First-principles data

According to r2SCAN+rVV10, SiO$_2$(101)-supported Ir_3 (α-cristobalite phase, 2.4 –OSiMe3 and 2.4 –OH per nm² of surface) (remark: this method missed its lab check; reactions weren't searched for, so a lower one may exist) has an energy of the surface-bond-breaking configuration relative to the lowest-energy intact configuration of -1.53 eV.